DFT results

According to DFT-r2SCAN, N on O's site with added F near the interface of amorphous SiO2 on amorphous InGaZnO4 (model 2) (1.5 Å into the amorphous InGaZnO4 from interface 1) (remark: one site in one model; includes a wider rearrangement of the stack; not checked against measurements) has a binding energy versus interstitial F 7.0 Å into amorphous InGaZnO4, positive if bound, EF at the center of the a-InGaZnO4 band gap of 0.91 eV and a binding energy (positive if bound) relative to interstitial F 7.0 Å into the amorphous InGaZnO4, Fermi level at the CBM of amorphous InGaZnO4 of 0.23 eV.
According to harmonic transition-state theory on RPBE//rev-vdW-DF2, the reaction TiNI3* → TiI3* + N* on N/Ti-terminated TiN(100) has a log10(kf/s⁻¹) at 200 °C of -18.5, a log10(kf/s⁻¹) at 300 °C of -12.9, a log10(kf/s⁻¹) at 400 °C of -8.9 and a log10 of the reverse rate constant in s⁻¹ at 300 °C, per site at unit coverages of 8.2.
At the DFT-PBEsol level, Y/Nb co-substituted Pca2₁ HfO2 (Y on 12.5% of cation sites, Nb on 12.5% of cation sites) (zero external stress, one special quasi-random Hf24Y4Nb4O64 cell, domain-wall-free switching with interchange of the spacer and polar layers) (remark: not checked against measurements; another path to the same state is lower) shows an energy barrier to polarisation reversal, ΔEb of 69.5 meV per formula unit.
At the PBE0-D3(BJ)//ωB97X-D3(BJ) level, gaseous Si(NEt2)2 (name: bis(diethylamido)silicon) (remark: not checked against measurements) shows an ionization energy without geometry relaxation of 7.26 eV and an adiabatic ionization energy of 6.93 eV.
At the PBEsol on HSE06 geometries level, a Si dangling bond (backed by two Si and one O) (charge 0; spin moment 1 μB; 0.8 Å into the Si from the interface; nearest its centre are Si at 0.0 Å, O at 1.6 Å and Si at 2.3 Å) in a stack of 1.5% biaxially compressed SiO2/Si(001) (remark: atoms' shifts narrowly missed their lab check; one small model of the interface) shows a defect-induced Si 2p XPS binding energy shift in the initial-state approximation, averaged over 2 atoms located 3.9 Å from the center of the defect of 0.03 eV.
At the r²SCAN+rVV10 level, the reaction Si3H8 → Si2H5* + SiH3* on p(2×2) asymmetric-dimer structure of clean Si(100) (A = 1.18 nm² per cell) (remark: not checked against measurements) shows an adsorbed-product state energy with respect to the isolated reactants of -2.56 eV.
At the r²SCAN + Boltzmann transport with a constant mean free path level, NbRh in P4/mmm, no. 123 (DFT-r2SCAN optimised crystal structure) (remark: not checked against measurements; the lattice has imaginary phonons at 295 K in one or more functionals) shows a transverse orbital magnetoresistance ratio averaged over three axes for field times mean free path of 100 T nm of 0.42 %, a transverse orbital magnetoresistance ratio averaged over three axes for field times mean free path of 1000 T nm of 13 %, an orbital magnetoresistance with field parallel to current (average of three axes, B times mean free path = 100 T nm) of 0.16 % and an orbital magnetoresistance with field parallel to current (average of three axes, B times mean free path = 1000 T nm) of 5.8 %.
At the HISS level, interstitial Co in wurtzite GaN in P63mc (net spin 3 μB at charge +2 and 2 μB at charge +1) (remark: such values missed their lab check) shows an emission linewidth at 0 K for electron capture by the +2 charge state of 0.45 eV and an emission linewidth at 0 K for hole capture by the +1 charge state of 0.45 eV.
At the ωB97M-V/SMD//B3LYP-D4 level, the aqueous cleavage of the Ge-Ge bond of GeH3-GeH3 (a cluster model of germanium) by OH⁻ (3 additional explicit water molecules, 1 M etchant, direct pathway without adduct formation) (remark: this method missed its lab check) shows an electronic energy of the reactant complex relative to the isolated reactants of -19.0 kJ/mol, an electronic energy of the first transition state relative to the separated reactants (Ge-O forms, Ge-Ge breaks and H transfer) of 33.8 kJ/mol, an electronic energy of the reaction intermediate (bond broken, new group bound to the centre) relative to the isolated reactants of 19.8 kJ/mol, a second-step (H transfer) transition-state electronic energy relative to the reactants at infinite separation of 62.5 kJ/mol and an Eel(product complex) − Eel(separated reactants) of -9.0 kJ/mol.
According to r²SCAN-D4//ωB97X-D3(BJ), gaseous GeH3I (name: iodogermane) (remark: not checked against measurements) has an adiabatic ionization energy of 9.28 eV and an adiabatic electron affinity (EA_a) of 0.83 eV.
According to DFT-PBEsol, monoclinic (P21/c) Hf0.5Zr0.5O2 with Ga on 6.25% of the cation sites and Ta on 6.25% of the cation sites (stress-free, one quasi-random Hf14Zr14Ga2Ta2O64 cell) has an average low-frequency dielectric constant at constant strain of 20.1, a smallest principal static relative permittivity, strain-clamped of 16.7, a middle principal static relative permittivity at fixed strain of 21.0 and a largest principal static dielectric constant at fixed strain of 22.8.
According to rev-vdW-DF2//r²SCAN+rVV10, H2 adsorbed on a full inhibitor layer of acetic acid (bound by AcOH → C2H3O2* + ½ H2; 7.4 per nm²) on bare W(110) (1.48 nm² cell) (remark: r2SCAN+rVV10 missed its lab check on layers' densities and losses) has a molecular adsorption energy, E(surface + molecule) − E(surface) − E(molecule) of -0.04 eV.
According to ωB97M(2)//PBE0-D3(BJ), the gas-phase reaction SiH3(NHMe) → SiH2 + MeNH2 (remark: not checked against measurements) has a Δ‡H at 298 K (one step) of 292.8 kJ/mol.
At the r²SCAN+rVV10 level, t-ZrO2:Mg (P42/nmc) with 3.12% Mg on the cation sublattice and 1.56% charge-compensating V_O on the O sublattice (on a (111) polar-phase template at -2% epitaxial strain, in its own energetically favored orientation, one Zr31MgO63 quasirandom configuration) (remark: this method missed its lab check) shows a relative energy (polar Pca2_1 film = 0) of -3.8 meV per formula unit.
According to RPBE//rev-vdW-DF2, the reaction SiH4* → SiH3* + H* on Mo(110) precovered with 7.1 F per nm² (1.12 nm² cell) (remark: the layer rearranges into a higher form than its reference, and a lower one may exist) has an apparent activation energy relative to the gas-phase reactant of -0.76 eV.
According to PBEsol on rescaled r²SCAN geometries, the V_C–H complex in tantalum monocarbide in Fm-3m, no. 225 (remark: not checked against measurements) has a log10 of the vacancy-to-host-atom ratio at which half of the hydrogen is trapped at 100 °C of -30.9, a log10 of the vacancy-to-host-atom ratio at which half of the hydrogen is trapped at 400 °C of -17.2 and a log10 of the vacancy-to-host-atom ratio at which half of the hydrogen is trapped at 800 °C of -10.9.
At the DFT-r2SCAN level, a Zn atom (bonded to 3 O and 1 H; to 3 O without the defect; 1.73 Å from the defect) at interstitial H (charge -1; as H on metal; nearest metals Ga at 1.7 Å, Zn at 1.7 Å, Zn at 3.4 Å, In at 3.6 Å and Zn at 3.6 Å) in low-density amorphous structure of InGaZnO4 at 4.75 grams per cubic centimetre (remark: such values missed their lab check; a learned potential made the glass; usually not the lowest form at this charge) shows a nuclear quadrupole coupling constant C_Q of ⁶⁷Zn of -29.6 MHz and a η (EFG) of 0.69.
At the PBE0-D3(BJ) on r²SCAN+rVV10 geometries level, the reaction Si-Si + HF → Si-F + H-Si of one molecule with one Si-Si bond in amorphous SiO_x (x = 1.75) in a supercell of composition Si40O70 (one bond selected for low TS energy, r = 2.37 Å, CN(attacked Si) = 3 O + 1 Si, CN(leaving Si) = 3 O + 1 Si, angles to the bond at the leaving atom 107°, 110° and 112°) (remark: barely checked against measurements; the glass is a bond-switching model; other bonds change too; probably about 0.2 eV too low, to judge by coupled cluster on molecules; the highest of 2 saddles; a higher saddle may lie on the way) shows a transition state energy ETS (referenced to the free gas and pristine glass) of 1.32 eV and a barrier height from the molecule's lowest-energy configuration adjacent to the bond of 1.69 eV.
According to transition-state theory on r²SCAN+rVV10, the reaction C3H9OSi* + H* → C3H10OSi at a full inhibitor layer of chlorotrimethylsilane (bound by SiMe3Cl + H* → SiC3H9* + HCl; 2.7 per nm²) on OH-terminated amorphous Al2O3 (7.2 OH nm⁻²) (A = 1.11 nm² per cell) (remark: this method missed its lab check on layers' densities and losses; one patch of a glass that a learned potential made; the slab has a lower form) has a log10 of the site-normalised net rate (s⁻¹) at 150 °C, parallel reactions not considered of 3.7, a log10 of the site-normalised net rate (s⁻¹) at 250 °C, parallel reactions not considered of 6.6, a log10 of the site-normalised net rate (s⁻¹) at 350 °C, parallel reactions not considered of 8.5 and a log10 of the site-normalised net rate (s⁻¹) at 450 °C, parallel reactions not considered of 9.8.
According to r²SCAN+rVV10, single W atom on freestanding pristine monolayer 1H-MoTe2 (at the minimum-energy position) has a d⊥ from the sheet mid-plane of 0.00 Å, a W Bader charge of 0.63 e, a m_Hirshfeld(W) of 0.00 Bohr magnetons, a total spin magnetic moment of 0 Bohr magnetons, a nearest-neighbour W–Mo distance of 2.60 Å and a nearest-neighbour W–Te distance of 2.70 Å.
According to ωB97M-V/C-PCM//B3LYP-D4, the oxidation of the Si–Si bond in the silicon cluster model Si(OH)3-SiH3 by HO2⁻ in aqueous solution (6 extra explicit H2O, [etchant] = 1 M, multistep oxidation pathway) (remark: this method missed its lab check; the change with temperature is unreliable) has a per-bond log10 TST rate (rate in s⁻¹) for 1 M etchant at T = 80 °C of 6.7.
According to CCSD(T)//ωB97X-D3(BJ), the gas-phase ion-pair formation e⁻ + CuCl(C2H4) → Cu(C2H4)⁺ + Cl⁻ + e⁻ (remark: not checked against measurements) has a thermochemical reaction threshold ΔE(0 K) of 7.60 eV.
At the HSE06 ΔSCF on r²SCAN+rVV10 geometries level, a Cl atom (in Cl3Hf; bonded to Hf; one of 3 alike) of the adsorbed product of the step O-H* + HfCl4 → O-HfCl3* + HCl on (101) surface of α-cristobalite SiO2 bearing 2.4 trimethylsiloxy and 2.4 OH groups per square nanometer (adsorption density 0.61 nm⁻²) (remark: its lab check passed, but had no case like this; one of several forms of this termination; the product may have lower forms) shows a Cl 2p3/2 binding energy (referenced to the vacuum level of the adsorbate-free surface, calibrated to one measured line) of 204.52 eV.
According to RPBE, a single Pt adatom on Pt(111) with a quarter monolayer of O (remark: the same calculation in r2SCAN+rVV10 missed its lab check on metal adatoms; the adatom is metastable, as it's lower once it enters or rearranges the surface; the added element's arrangement is assumed) has an adsorption energy referenced to the isolated gas-phase atom (negative if bound) of -3.378 eV.
At the PBEsol on r²SCAN+rVV10 geometries level, rutile TiO2 ((001) film strained 50% of the way to the lattice of SnO2, space group I-4, the ideal rutile cell's axes a ≤ b) (remark: not checked against measurements; its symmetry isn't settled) shows a mean Born effective charge Z*aa of Ti of 5.86 e, an average Z*bb(Ti) of 5.86 e, a mean Born effective charge Z*cc of Ti of 7.60 e, a mean Born effective charge Z*aa of O of -2.93 e, an average Z*bb(O) of -2.93 e and a mean Born effective charge Z*cc of O of -3.80 e.
At the ωB97M-V/SMD//B3LYP-D4 level, the aqueous-phase hydrolysis of the Si-Ge linkage by H3O⁺ in the Si(GeH3)(OH)2-GeH3 cluster representing SiGe (3 additional explicit water molecules, 1 M etchant, direct pathway without adduct formation) (remark: this method missed its lab check; in ωB97M-V/SMD it lies below a neighboring minimum, so is no barrier from that side; probably too high, as the hydronium must stay beside the bond) shows a Gibbs free energy of TS2 (2 H transfers) relative to the separated reactants at 25 °C of 103.7 kJ/mol.
At the B2GP-PLYP-D3(BJ)//ωB97X-D3(BJ) level, the gas-phase dissociative electron attachment e⁻ + BCl2(NEt2) → BCl(NEt2)⁻ + Cl (remark: not checked against measurements) shows a thermochemical reaction threshold ΔE(0 K) of 4.65 eV.
According to DFT-r2SCAN, a Zn atom (bonded to 4 O; 2.96 Å from the defect) at interstitial H (charge -1; as a hydroxyl; nearest metals Zn at 2.5 Å, Zn at 2.6 Å, Zn at 2.7 Å, Zn at 3.0 Å and Zn at 3.0 Å) in non-crystalline Ga-Zn oxide of metal composition Ga:Zn = 1:5 (remark: not checked against measurements; a learned potential made the glass; it may ionize in a larger cell; metals trap two of the electrons, and in HSE06 such forms are almost never as stable as charge +1; without the cell's charged background, about 0.2 eV higher per unit of positive charge; with the core hole its sign may differ) has an initial-state Zn 1s binding energy relative to the average for zinc in the defect-free film of -0.05 eV and a defect-induced initial-state shift in the Zn 1s binding energy of the same atom of 0.24 eV.
At the transition-state theory on r²SCAN+rVV10 (no better than guessing on published processes) level, the initial uptake of trimethylaluminium with no inhibitor on bare TiN(100) versus amorphous SiO2 with 4.1 OH per nm² (partial pressure of the precursor: 10 Pa) (remark: this method missed its lab check on sticking probabilities; first steps on ideal surfaces, not a film's selectivity; one patch of a glass that a learned potential made; the limits are for a further step that takes 1 s or no time; the slab has a lower form; this approach missed its lab check on selectivity; uptake on TiN(100) may be too high) shows a lower limit of lg(r_TiN(100)/r_SiO2) at 350 °C of -4.1 and a log10(r_TiN(100)/r_SiO2) upper bound (350 °C) of 0.0.
At the CCSD(T)//ωB97X-D3(BJ) level, gaseous As(OH)2 (name: dihydroxoarsenic) (remark: not checked against measurements) shows an ionization energy without geometry relaxation of 7.79 eV, an adiabatic ionization energy of 7.48 eV, a vertical electron affinity of 0.27 eV, an adiabatic electron affinity (EA_a) of 0.82 eV and a vertical photodetachment energy of the anion of 1.05 eV.
According to r²SCAN+rVV10, the polar Pca2₁ phase of Hf0.5Zr0.5O2 with 3.12 cat.% Ca and compensating vacancies on 1.56% of O sites (+1% biaxially strained (001) film, disorder represented by a single Zr16Hf15CaO63 SQS, concerted polarization flip, polar and spacer layers exchanging roles) (remark: not checked against measurements) has an energy barrier to polarisation reversal, ΔEb of 33.1 meV per formula unit, an energy of the switched state relative to the initial state, with the dopant sites unchanged of 13.3 meV per formula unit and a switched charge density along c divided by two (Ps) of 46.3 μC/cm2.
At the PBE0-D3(BJ)//ωB97X-D3(BJ) level, the gas-phase DEA reaction NbO2Br + e⁻ → NbO2⁻ + Br (remark: not checked against measurements) shows a thermochemical reaction threshold ΔE(0 K) of 2.39 eV.